{"formula": "B2 nickel monoaluminide", "sg": "Pm-3m, #221", "case": "(221)-oriented surface, nonmagnetic calculation", "xc": "r2SCAN", "specific surface energy [J/m²]": 2.1}
{"formula": "HgCd3In2As2S4", "sg": "Pm, #6", "case": "(001)-oriented surface", "xc": "r2SCAN", "specific surface energy [J/m²]": 0.3}
{"formula": "Mg5SiSb", "sg": "P4/mmm, #123", "case": "(113)-oriented surface", "xc": "r2SCAN", "specific surface energy [J/m²]": 0.4}
{"formula": "BaSi4O9", "sg": "P-6c2, #188", "case": "(10-11)-oriented surface", "xc": "r2SCAN", "remark": "perhaps lowered by a distortion", "specific surface energy [J/m²]": 1.5}
{"formula": "K3NaMo2O8", "sg": "P-3m1", "case": "(11-20) surface", "xc": "r²SCAN+rVV10", "specific surface energy [J/m²]": 0.4}
{"formula": "TiCuSn", "sg": "P63mc", "case": "(10-12) surface", "xc": "r²SCAN+rVV10", "specific surface energy [J/m²]": 1.5}
{"formula": "Sc5Ti3N8", "sg": "R-3m, #166", "case": "(01-12)-oriented surface", "xc": "r2SCAN", "specific surface energy [J/m²]": 1.4}
{"formula": "Sc3S4", "sg": "Cmmm, #65", "case": "(100)-oriented surface", "xc": "r2SCAN", "specific surface energy [J/m²]": 0.6}
{"formula": "LiNbO3-type zinc metastannate", "sg": "R3c, #161", "case": "(11-26)-oriented surface", "xc": "r2SCAN", "remark": "may be polar", "specific surface energy [J/m²]": 1.6}
{"formula": "Cs2Rb3KTa2O8", "sg": "R3", "case": "(14-50) surface", "xc": "r2SCAN", "remark": "perhaps lowered by a distortion", "specific surface energy [J/m²]": 0.3}
{"formula": "A15 Mo3Ir", "case": "(321)-oriented surface", "xc": "PBEsol", "specific surface energy [J/m²]": 3.2}
{"formula": "TaNb6Al", "sg": "Pm-3, #200", "case": "(211)-oriented surface", "xc": "r2SCAN", "specific surface energy [J/m²]": 2.5}
{"formula": "Y4NbN5", "sg": "C2/m, #12", "case": "(101)-oriented surface", "xc": "r2SCAN", "specific surface energy [J/m²]": 1.2}
{"formula": "Ti5Si4", "sg": "Pnma", "case": "(031) surface", "xc": "r2SCAN", "specific surface energy [J/m²]": 2.1}
{"formula": "Pb4Bi3", "sg": "P6_3/m, #176", "case": "(21-32)-oriented surface", "xc": "r²SCAN+rVV10", "specific surface energy [J/m²]": 0.5}
{"formula": "Ag6Sn3Ge3Si4P12", "sg": "Cm, #8", "case": "(010)-oriented surface", "xc": "r²SCAN+rVV10", "specific surface energy [J/m²]": 1.1}